First-principles data

At the r2SCAN+rVV10 level, BaBi2O4 (space group R-3m, rhombohedral) (remark: elastically unstable) shows a calculated density of 7.26 g/cm³.
At the r2SCAN+U level, CaCo2Si4O12 (space group C2, monoclinic) shows a calculated density of 3.61 g/cm³.
At the r2SCAN level, Ti6Rh5Pt (space group Immm) shows a calculated density of 9.29 g/cm³.
According to r2SCAN, La2Ni3SnGe4 (space group P-4m2, tetragonal) has a calculated density of 7.74 g/cm³.
According to r2SCAN+rVV10, Ba4Sb2SiS11 (space group Cmc2_1, orthorhombic) has a calculated density of 4.15 g/cm³.
At the r2SCAN level, Ba12SrCa3 (space group P4/mmm, tetragonal) shows a calculated density of 3.11 g/cm³.
According to r2SCAN+rVV10, C12H15ClO3S (space group C2) has a calculated density of 1.49 g/cm³.
According to r2SCAN+rVV10, BiAuSe (space group P3m1, trigonal) has a calculated density of 11.1 g/cm³.
At the r2SCAN+U+rVV10 level, VTeF2 (space group P2/c, monoclinic) shows a calculated density of 4.87 g/cm³.
According to r2SCAN, In6Ga7 (space group R-3m, rhombohedral) has a calculated density of 6.84 g/cm³.
At the r2SCAN level, Ti4NbN2 (space group R-3m) shows a calculated density of 5.58 g/cm³.
At the r2SCAN+rVV10 level, Hf2Sb2S7 (space group Imm2, orthorhombic) shows a calculated density of 4.90 g/cm³.
According to r2SCAN, Zr4Co3Zn (space group Pmm2) has a calculated density of 7.41 g/cm³.
According to r2SCAN, CsPdF6 (space group R-3m) has a calculated density of 4.08 g/cm³.
According to r2SCAN, ScCoGe3 (space group Cmmm, orthorhombic) has a calculated density of 6.38 g/cm³.
According to r2SCAN+U, MnNbF6 (space group Fm-3m, cubic) has a calculated density of 3.17 g/cm³.
At the r2SCAN+rVV10 level, C9H6O4Zn (space group P2_1/c, monoclinic) shows a calculated density of 2.07 g/cm³.
At the r2SCAN level, AgCuP2S6 (space group C2/c, monoclinic) shows a calculated density of 3.34 g/cm³.
At the r2SCAN level, full-Heusler Pd2MnSb shows a calculated density of 9.69 g/cm³.
According to r2SCAN+U, Mn2AsO6 (space group P4_2/mnm, tetragonal) has a calculated density of 5.37 g/cm³.
At the r2SCAN level, Ir3PdGa4 (space group P4/mmm, tetragonal) (remark: elastically unstable) shows a calculated density of 14.2 g/cm³.
According to r2SCAN, Ag2TiO3 (space group C2/c, monoclinic) has a calculated density of 6.48 g/cm³.
According to r2SCAN, Cu3PO4 (space group I-42m, tetragonal) has a calculated density of 5.32 g/cm³.
At the r2SCAN level, Ir2GaB2 (space group I4/mmm, tetragonal) (remark: elastically unstable) shows a calculated density of 13.8 g/cm³.